First-principles data

Compound; Space group; Case; Functional; Result
YNb3S6; P6_3/mcm, no. 193; (10-11) face, terminated by half a layer of Nb over S, S, Nb, S and Y; r²SCAN; work function 4.17 eV
Rh6Zn5Si; Immm, no. 71; (001) face, terminated by Zn over Rh2Zn; r²SCAN; surface energy γ 1.83 J/m2